SrCuN (Cmcm) by r2SCAN+rVV10 → energy of formation -0.53 eV/atom
Ra2BiNbO6 (I4/m) by DFT-r2SCAN → energy of formation -2.64 eV/atom
TaNbSe (P4/nmm) by optB86b-vdW → energy of formation -0.54 eV/atom
CaBiTe2 (P4/mmm) by DFT-r2SCAN → energy of formation -0.97 eV/atom
K2PdCl4 (P4/mmm) by DFT-HSE06 → energy of formation -1.55 eV/atom; vs measured: formation enthalpy = -1095 kJ/mol (298 K)
PbPtF6 (R-3m) by r2SCAN+rVV10 → energy of formation -2.01 eV/atom
Bi2ThO5 (C2/m) by DFT-r2SCAN → energy of formation -2.32 eV/atom
NaLiPd2 (P-6m2) by DFT-r2SCAN → energy of formation -0.23 eV/atom
YB2C2 (Pbam) by DFT-r2SCAN → energy of formation -0.50 eV/atom
LiCaAl6 (Fm-3m) by DFT-r2SCAN → energy of formation -0.08 eV/atom
Sc2Br5Cl (Cm) by r2SCAN+D4 → energy of formation -2.05 eV/atom
LaBr3(ClO2)2 (P-1) by r2SCAN+rVV10 → energy of formation -0.87 eV/atom
Lu2ZnSe4 (Fd-3m) by r2SCAN+rVV10 → energy of formation -1.70 eV/atom
PtSiS (P21/c) by DFT-r2SCAN → energy of formation -0.81 eV/atom
AgScF6 (P21/c) by DFT-r2SCAN → energy of formation -2.69 eV/atom
scheelite-type SrMoO4 by rev-vdW-DF2 → energy of formation -2.72 eV/atom; vs measured: formation enthalpy = -371.3 kcal/mol (298 K)
tiemannite (HgSe) by DFT-PBEsol → energy of formation -0.21 eV/atom; vs measured: formation enthalpy = -58.6 kJ/mol (sphalerite)
NO2Cl (P21) by optB86b-vdW → energy of formation -0.28 eV/atom
GeIBr (Pmmn) by r2SCAN+D4 → energy of formation -0.40 eV/atom
La2ZnPtO6 (P21/c) by DFT-r2SCAN → energy of formation -2.46 eV/atom
Ba2ReO5(CN) (Pm) by r2SCAN+rVV10 → energy of formation -2.00 eV/atom
Ba3TeO6 (C2/c) by DFT-r2SCAN → energy of formation -2.50 eV/atom
Zn2(TeO3)Br2 (Pccn) by r2SCAN+rVV10 → energy of formation -1.26 eV/atom
CuGa2Si2As5 (C2) by DFT-r2SCAN → energy of formation -0.24 eV/atom